rhombohedral CuMg₂PdSbSn (R3m); r2SCAN+rVV10, for the best-conducting or the mean polarisation; lowest plasmon energy (best-conducting or mean polarization): 2.11 eV
Ti2NbRe (Fm-3m); r2SCAN, for the best-conducting or the mean polarisation (remark: above a zero of ε1 at 1.88 eV that is too damped to count); lowest plasmon energy (best-conducting or mean polarization): 10.53 eV
trigonal Cu₄S₅Zn (P3m1); r2SCAN, for the best-conducting or the mean polarisation; lowest plasmon energy (best-conducting or mean polarization): 1.82 eV
Mo2C8O2NCl4 (Amm2), wavelength: 633, thickness: 10; r2SCAN, for the best-conducting or the mean polarisation; lowest plasmon energy (best-conducting or mean polarization): 2.46 eV